DFT results

We ran PET-MAD, in a cluster expansion on structures that the potential relaxed and DFT didn't on HfRbON [P4/nmm] (pair: N O) and found that its anti-site defect concentration at T = 1000 K (MLIP-trained CE) is 0.0 % and its ordering energy ΔE_ord (CE trained on ML potential energies) is 268 meV atom⁻¹. We ran r2SCAN on Pr2CuO4 [Cmce] and found that its shear modulus of elasticity is 66 GPa and its Young's modulus E is 171 GPa. When W2RbO6 [Fd-3m] is calculated with r2SCAN, the largest local moment is 0.23 μ_B, the net magnetization is 0.09 T, the magnitude of the spin polarisation P at the Fermi energy is 100 % and the lowest energy among non-FM spin configurations, referenced to FM is 11 meV per magnetic atom. We ran r2SCAN on Hf3B4N [P63/mmc] and found that its volumetric mass density is 11.90 g/cm^3, its energy above the convex hull of competing phases is 34 meV atom⁻¹, its cohesion energy is 7.33 eV per atom and its D(E_F) is 0.21 per eV per atom. When FeMnNaO4 (010) [Pmmn] is calculated with r2SCAN, the surface energy per unit area is 0.6 J m⁻². We ran r2SCAN on Ga3Pt4Co5 [C2/m] and found that its shear modulus of elasticity is 72 GPa and its Young's modulus E is 193 GPa. When interstitial H in NaSiB6 [Cmce] is calculated with the study of a defect (r2SCAN+rVV10, against HSE06's band edges), the defect formation energy (DFE) with E_F at the center of the band gap, under defect-favoring growth conditions is 2.00 eV. When the (100) surface of orthorhombic LaYO3 [Pnma] is calculated with HSE06, as a correction to r2SCAN (remark: about 0.3 eV more on a face of like energy), the electron affinity (EA) from the HSE06 hybrid functional is 0.06 eV and the HSE06 ionisation potential (IP) for the lowest-energy facet is 6.40 eV. When GaInSeS2 [P-3m1] is calculated with r2SCAN+rVV10, the net magnetic moment μ is 0.0 μB/atom. When Al2BeThYSi3 [P3m1] is calculated with LDA, the net magnetic moment μ is 0.0 μB/atom. When GeTa2O6 [P-1] is calculated with r2SCAN+rVV10, the ΔE_f is -2.7 eV per atom. When ordered Hf0.5Ti0.5O2 [I41/a] is calculated with r2SCAN, the volumetric mass density is 7.57 g/cm^3, the energy above the convex hull of competing phases is 19 meV atom⁻¹ and the cohesion energy is 7.28 eV per atom. Experiment gives Hf0.5Ti0.5O2 (Pbcn) a density of 7.21 g/cm³. We ran r2SCAN on Ga2Ru5Hf2 (001) [Cmcm] and found that its surface energy per unit area is 2.1 J m⁻². When MnNiKSbO6 [P6322] is calculated with a learned potential, on slabs that it relaxed and DFT didn't, the weighted surface energy ⟨γ⟩ from the Wulff construction (slabs optimised with an ML potential, not with DFT) is 0.77 J m⁻², the Wulff area fraction of the main facet family from slabs relaxed with a machine-learning potential but not with DFT is 46 %, the flatness of the Wulff construction from slabs optimized with a machine-learned interatomic potential and not with DFT is 2.2, the Wulff shape elongation (MLIP-relaxed slabs, no DFT relaxation) is 1 and the sphericity of the equilibrium crystal shape from slabs relaxed with a machine-learning potential rather than DFT is 0.84. We ran r2SCAN+rVV10 on La3CsTe4 (0001) [R-3m] and found that its surface energy per unit area is 0.4 J m⁻². When AgBaPO4 [P21/c] is calculated with r2SCAN, the K_0 is 53 GPa. We ran r2SCAN on a (001) slab of mercury (Hg) [P4/mmm] (slab: large) and found that its DFT-r2SCAN adsorption energy of atomic oxygen is 2.38 eV. When RuCuO2 (11-20) [R-3m] is calculated with LDA, the surface energy per unit area is 1.5 J m⁻². We ran r2SCAN on the (11-20) surface of Sr5LaAlHf3Ge2O18 [P3] and found that its semilocal EA is 1.84 eV and its semilocal ionization energy is 6.71 eV. When SrTiO2F [Pnma] is calculated with r2SCAN, the calculated VBM–CBM gap is 0.4 eV. When Sn5In6Ni6Co3Rb2 [R-3m] is calculated with r2SCAN+rVV10, the volumetric mass density is 7.35 g/cm^3, the cohesion energy is 3.76 eV per atom and the D(E_F) is 0.409 per eV per atom. When NiPb3 [Pnma] is calculated with r2SCAN, the net magnetic moment μ is 0.0 μB/atom. When MgIn2O4 [P4122] is calculated with r2SCAN, the ΔE_f is -2.2 eV per atom. We ran r2SCAN on Pb2Tl2Cu [P4bm] and found that its shear modulus of elasticity is 7 GPa and its Young's modulus E is 20 GPa. We ran r2SCAN on GaIr5Sc4 (111) [P4/mmm] and found that its surface energy per unit area is 1.9 J m⁻². When Zn on Ga's site in GaTeCl [Pnnm] is calculated with the study of a defect (r2SCAN+rVV10, against HSE06's band edges, with one trapped carrier's self-interaction removed), the defect formation energy (DFE) with E_F at the center of the band gap, under defect-favoring growth conditions is 0.30 eV and the photon energy at the acceptor emission maximum is 1.36 eV. When niobium(III) oxide (Nb2O3) [C2/c] is calculated with r2SCAN, the shear modulus of elasticity is 114 GPa and the Young's modulus E is 294 GPa. When the (0001) surface of BeZnAsI [P3m1] is calculated with HSE06, as a correction to r2SCAN+rVV10 (remark: from the mean of two unlike faces), the E_vac − E_VBM (HSE06) is 4.15 eV and the electron affinity (EA) from the HSE06 hybrid functional is 2.80 eV. We ran r2SCAN on V2Re [P-3m1] and found that its volumetric mass density is 11.73 g/cm^3, its energy above the convex hull of competing phases is 19 meV atom⁻¹, its cohesion energy is 5.94 eV per atom and its D(E_F) is 0.54 per eV per atom. We ran r2SCAN on a (100) slab of magnesium chloride (MgCl2) [P42/mnm] and found that its surface energy per unit area is 0.2 J m⁻². We ran r2SCAN on Nb8Ba5K2O26 [Immm] and found that its ΔE_f is -3.0 eV per atom. We ran HSE06 on MnK6Sb5S12 [C2] and found that its calculated band-gap energy (incl. SOC) is 1.02 eV.